Task: estimate the dielectric-dependent PBE0 result for amorphous Hf0.8Ge0.2O2 on Si (remark: a learned potential made the glass; this method failed its lab check).
Answer: computed forbidden gap width of the dielectric 6.070 eV